When PbBi2Se4 in R-3m is calculated with the study of doping limits (r2SCAN+rVV10, against HSE06's band edges), the n-type doping limit below the conduction-band bottom is 0.02 eV, the p-type doping limit above the valence-band top is 0.24 eV and the higher doping limit is 0.24 eV.

When tetragonal KAg₂SbS₄ in I4̄2m is calculated with the study of doping limits (r2SCAN, against HSE06's band edges), the n-type doping limit below the conduction-band bottom is 0.50 eV.

When orthorhombic Na₂Zn₂Si₂O₇ in Ama2 is calculated with the study of doping limits (r2SCAN, against HSE06's band edges), the n-type doping limit below the conduction-band bottom is 0.58 eV and the p-type doping limit above the valence-band top is 1.71 eV.

We ran the study of doping limits (r2SCAN, against HSE06's band edges) on Sr5P8 in C2/m and found that its n-type doping limit below the conduction-band bottom is -0.14 eV, its p-type doping limit above the valence-band top is 0.01 eV and its lower doping limit is -0.14 eV.